Computed values

formula & space group & system & theory & remark & result \\
\hline
O vacancy with added S near the amorphous HfO$_2$/amorphous SiO$_2$ interface & - & 0.3 Å into the a-HfO$_2$ from interface 1 & HSE06 hybrid DFT & one site in one model; this method missed its lab check & 177Hf isotropic hyperfine interaction at the main spin-bearing atom, charge state -1 -37.7 MHz \\
bare Si(100), with buckled dimers (p(2×2)) & - & one impact of a neutral 5 eV F atom, incident along the normal, aimed at a point 0.1 Å from the highest Si atom, on a line that passes 0.10 Å from Si at the top and 1.82 Å from Si 1.4 Å below the top, slab at 0 K, at the moment of the greatest force on the projectile & RPBE on r2SCAN geometries & not checked against measurements; one trajectory, not a mean & potential energy change ΔE$_{pot}$ from the resting slab and far-off projectile 2.24 eV \\
Si diffusion along the coherent interface of W(001) with TiN(001) & - & 1:1 surface unit cells, twist angle 0°, in-plane strain in TiN of 5.9% and 5.9% & DFT (PBEsol) & the same calculation in r2SCAN missed its lab check; an idealized interface & E(substitutional Si) − E(most stable Si state there) 0.00 eV; relative energy of the substitutional Si–vacancy pair on W sites, referenced to the most stable Si state there 3.18 eV \\
the gas-phase ligand exchange Ta(CH3)3I2 + Al(CH3)3 → Ta(CH3)4I + Al(CH3)2I & - & - & ωB97M-V//ωB97X-D3(BJ) & not checked against measurements; the saddle lies below the separated products; a lower saddle may exist & ΔH‡(298 K) relative to separated reactants on the singlet surface -16.8 kJ/mol \\
Ga2O3 & C2/m & (101) surface, β-gallia-type structure, axes b < c < a, β = 104°, 16.4 Å slab, relaxed in the 1×1 cell, a corrugated cut whose sides interlock by 1.27 Å, with Ga outermost on both sides, for the O atom 0.30 Å below the outermost atom & r2SCAN meta-GGA & may depend on the slab's thickness; the clean faces are a reconstruction, which may need heat to form & out-of-plane displacement Δz from the bulk site (positive outward) 0.01 Å; displacement parallel to the surface from the ideal bulk site 1.93 Å; Bader charge -1.29 e; shortest O-Ga interatomic distance 1.849 Å \\
amorphous phase of In-Ga-Zn-O with 1:4:1 cation stoichiometry & - & Ga atom (bonded to 5 O; 3.61 Å from the defect) at an O vacancy with one H 2.6 Å away (charge -1; as H on metal; the missing O was bonded to 1 In and 2 Ga; the metals nearest to the vacant site are Ga at 1.4 Å, In at 1.9 Å, Ga at 2.1 Å, Zn at 3.1 Å and Ga at 3.4 Å) & r2SCAN meta-GGA & such values missed their lab check; a learned potential made the glass; metals trap two of the electrons, and in HSE06 such forms are almost never as stable as charge +1 & ⁷¹Ga quadrupole coupling constant (C_Q) 25.5 MHz; EFG asymmetry parameter η 0.12 \\
amorphous La2O3 & - & reaction La-O + H2 → La-H + H-O of one molecule with one La-O bond, at one 2.39 Å bond picked for a low transition state and for a low product, with the attacked La bonded to 6 O, and the leaving O to 3 La at angles of 105° and 106° to the bond, with the molecule beside it, before it reacts & r2SCAN+rVV10 & a learned potential made the glass & q$_{Bader}$(attacked La) 2.09 e; net atomic charge of the leaving O from Bader analysis -1.35 e; Bader charge of the molecule's attacking hydrogen -0.14 e; net Bader charge on the transferring H 0.09 e \\
m-zirconium oxide & - & (C$_{O}$ + Ti$_{Zr}$) complex, charge +2, on the O site with 3 Zr at 2.05 to 2.16 Å, atom: Ti with 6 O at 1.95 to 2.34 Å and 1 C at 1.98 Å, part of the defect & r2SCAN ΔSCF & such values missed their lab check, which had only other elements & Ti 2p core-level binding energy shift relative to substitutional Ti on the Zr site in charge state 0 -1.12 eV; initial-state Ti 2p binding-energy shift with respect to the Ti_Zr defect with charge 0 -1.17 eV; Ti 2p XPS shift due to final-state effects (referenced to titanium substituting for zirconium in the 0 charge state) 0.05 eV \\
gaseous CoI2 & - & name: cobalt diiodide & binary-encounter-Bethe (BEB) theory on G0W0 levels//ωB97X-D3(BJ) & not checked against measurements & σ$_{max}$ (total electron-impact ionization) 13.8 Å²; peak position of the electron-impact ionization cross section 60 eV \\
diffusion of the pair of substitutional P and a vacancy on Si sites along the (113) twin boundary in C54 TiSi2 & - & cell setting with a < b < c & RPBE & not checked against measurements & defect segregation energy with respect to bulk TiSi$_2$ (negative = bound) -1.66 eV \\
As vacancy with extra F near the As-terminated In$_{0.5}$Ga$_{0.5}$As(001)/Al$_2$O$_3$ interface & - & 1.1 Å deep in In$_{0.5}$Ga$_{0.5}$As, interface 1, top As-terminated In$_{0.5}$Ga$_{0.5}$As(001)/Al$_2$O$_3$ interface & HSE06 hybrid DFT & one site in one model; not checked against measurements & E$_B$ for F relative to F_i 8.6 Å into In$_{0.5}$Ga$_{0.5}$As (E$_F$ at In$_{0.5}$Ga$_{0.5}$As VBM, E$_B$ > 0 bound) 2.67 eV; binding energy (bound if positive) versus interstitial F at a depth of 8.6 Å in In$_{0.5}$Ga$_{0.5}$As, Fermi energy at mid-gap of In$_{0.5}$Ga$_{0.5}$As 2.62 eV; E$_b$ (positive = bound) vs. F_i at 8.6 Å depth in In$_{0.5}$Ga$_{0.5}$As, E$_F$ = E$_{CBM}$ of In$_{0.5}$Ga$_{0.5}$As 2.12 eV \\
amorphous SiO2 with 4.1 OH per nm² & - & reaction O-Si(OMe)3* + H2O → O-Si(OH)(OMe)2* + MeOH (co-reactant's ligand exchange; following O-H* + Si(OMe)4 → O-Si(OMe)3* + MeOH; the grafted Si is bonded to one O of the surface), 1.45 nm² cell & r2SCAN+rVV10 & one patch of a glass that a learned potential made & TS distance between the Si and O atoms that become bonded 1.83 Å; distance between H and O at the transition state, the shorter of two bonds the reaction forms 1.26 Å; distance between H and O at the transition state, the longer of two bonds the reaction forms 1.50 Å; TS bond length of the shorter of the two O–H bonds that are cleaved 1.02 Å; transition-state interatomic distance of the O–H bond broken in the reaction, larger of two values 1.16 Å; d(Si–O) at the TS (bond cleaved) 1.82 Å \\
V_O with NH added near the interface of o-Hf$_{0.5}$Zr$_{0.5}$O$_2$(100) on a-Al$_2$O$_3$ & - & 0.7 Å into the a-Al$_2$O$_3$ from interface 1 & r2SCAN meta-GGA & one site in one model; the same calculation in HSE06 missed its lab check & thermodynamic transition level (+2/+1) with respect to the valence band maximum of orthorhombic Hf$_{0.5}$Zr$_{0.5}$O$_2$ 0.76 eV; thermodynamic transition level (+1/0) with respect to the valence band maximum of orthorhombic Hf$_{0.5}$Zr$_{0.5}$O$_2$ 1.34 eV \\
monoclinic hafnium dioxide & P2$_1$/c & (Al$_{Hf}$ + Cu$_{i}$) complex, charge +3, spin 1/2, about C1 symmetry, nucleus: O with 1 Al at 2.03 Å, 3 Hf at 2.22 to 2.70 Å and 1 Cu at 2.36 Å, 2.47 Å from the atom with the most spin & HSE06 hybrid DFT & - & ¹⁷O HFC principal value A$_{ii}$ (lowest in magnitude) -2.04 MHz; ¹⁷O A-tensor eigenvalue of intermediate magnitude -2.15 MHz; largest-magnitude principal value of the ¹⁷O hyperfine tensor -52.4 MHz; core correction A$_{1c}$ to the ¹⁷O Fermi-contact hyperfine coupling 14.2 MHz \\
gas-phase dissociative ionization e⁻ + Fe(CO)3(thf) → Fe(CO)2(thf)⁺ + CO + 2 e⁻ & - & thf: tetrahydrofuran & ωB97M-V//ωB97X-D3(BJ) & not checked against measurements; far from the other functionals & thermodynamic threshold (T = 0 K) 6.74 eV \\
(100) ScF$_3$ at the fivefold site & - & top Sc atom (originally bonded to 5 F) carrying 2 CF3COO (the surface has 2 F fewer), 1.62 nm² supercell & r2SCAN+rVV10 & a state may be metastable; includes a rearrangement of the surface & q$_{Bader}$(Sc) 2.27 e; overall QTAIM (Bader) charge of the ligands -1.48 e; Δz of the Sc atom (positive outward) 0.07 Å; shortest Sc–surface bond length 2.00 Å; number of remaining Sc–surface bonds 4 \\
Pca2₁ HfO$_2$ with 12.5% Y on cation sites, compensated by vacancies on 3.12% of O sites & - & (111) film, -2% biaxial strain, one Hf$_{28}$Y$_4$O$_{62}$ SQS, lowest-barrier unconstrained switching path found, 32 f.u. & r2SCAN+rVV10 & not checked against measurements & energy barrier to polarisation reversal, ΔE$_b$ 54.7 meV per formula unit \\
α-aluminum trifluoride & R-3c & S$_{F}$ center, using elemental reference phases for the atomic chemical potentials & HSE06 hybrid DFT & an unsure finite-size correction; not checked against measurements & formation energy E$_f$ of the defect with charge +5 for a Fermi level at the top of the valence band -4.88 eV \\
clean RuO$_2$(110) & - & ordered monolayer of the amine C12H27N (R-NH2 → RNH2*, R = dodecyl), Γ = 5.1 molecules nm⁻², 2/cell & rev-vdW-DF2 & this kind of calculation missed its lab check; r2SCAN+rVV10's magnetism here may be an artefact; such changes were mostly too negative; not every molecule is bonded to the surface; without spin, though the layer may be magnetic & ΔWF upon coating -1.49 eV \\
gas-phase protolysis Sc(MeCp)3 + CH3OH → Sc(CH3O)(MeCp)2 + MeCpH & - & MeCpH: 1-methylcyclopentadiene & PW6B95-D3(BJ)//ωB97X-D3(BJ) & the same calculation in ωB97M-V missed its lab check on transition metals' reaction enthalpies & enthalpy of reaction at 298 K -33.6 kJ/mol \\
hydrogen interstitial (H_i) in amorphous Ga-Zn oxide with Ga:Zn = 1:2 & - & independent structural model 6 with 156 atoms & r2SCAN + transition-state theory & a learned potential made the glass; the activation energy is too high, to judge by measurements & Arrhenius E$_a$ of defect diffusivity D, charge +1, 100–400 °C 0.95 eV; log10 of the frequency factor D$_0$ for diffusion in cm²/s, charge +1, 100–400 °C -1.5 \\
bare (0001)-oriented ruthenium surface & - & surface Ru atom (bonded to 9 Ru, and to C of the adsorbate; level with the adsorbate-free surface's top heavy atom; one of 2 alike) beside intact adsorbed CoCp2, adsorbed at a surface density of 0.99 × 10¹⁴ per cm² & RPBE ΔSCF on r2SCAN+rVV10 geometries & its lab check passed, but had no case like this; may be in another magnetic state & BE(Ru 3d5/2) relative to the Fermi edge with single-line experimental calibration 279.55 eV; binding energy offset of the ruthenium 3d5/2 photoemission peak from the substrate's own peak -0.44 eV \\
amorphous Al$_2$O$_3$ MIM capacitor with W(110) electrodes & - & W atom (bonded to 1 O at 2.10 Å and 8 W at 2.62 to 3.15 Å; in the electrode's outer plane) in a stack & LAK ΔSCF on r2SCAN geometries & atoms' shifts narrowly missed their lab check; one small model of the interface; the stack has a lower, rebuilt form & W 4f7/2 CEBE (zero at E$_F$, scale calibrated to one measured line) 30.92 eV; W 4f core-level shift (CLS) with respect to the mean line inside the electrode -0.26 eV \\
In$_2$O$_3$ with an amorphous structure & - & O atom (bonded to 3 In; 3.89 Å from the defect) at interstitial H (charge +1; as a hydroxyl; nearest metals In at 2.6 Å, In at 2.7 Å, In at 3.1 Å, In at 3.3 Å and In at 3.4 Å) & LAK on r2SCAN geometries & such values missed their lab check; a learned potential made the glass; includes a lasting rearrangement of the glass & ¹⁷O quadrupolar coupling constant C_Q 4.91 MHz \\